Calculated properties

r2SCAN+rVV10 predicts that P2PrSe6Tl in #14 has a mean Bader charge on thallium atoms of 0.61 e, a mean Bader charge on praseodymium atoms of 1.90 e, a mean Bader charge on phosphorus atoms of 0.41 e and a mean Bader charge on selenium atoms of -0.56 e.
r2SCAN+rVV10 predicts that C4H7AsO2S2 in Fdd2 has a mean Bader charge on carbon atoms of 0.21 e, a mean Bader charge on hydrogen atoms of 0.14 e, a mean Bader charge on arsenic atoms of 1.18 e, a mean Bader charge on oxygen atoms of -1.16 e and a mean Bader charge on sulfur atoms of -0.34 e.
r2SCAN+rVV10 gives C19H16O in #9 a mean Bader charge on carbon atoms of 0.01 e, a mean Bader charge on hydrogen atoms of 0.06 e and a mean Bader charge on oxygen atoms of -1.22 e.
DFT (r2SCAN) predicts that Au6K8O in #148 has a mean Bader charge on potassium atoms of 0.78 e, a mean Bader charge on gold atoms of -0.80 e and a mean Bader charge on oxygen atoms of -1.47 e.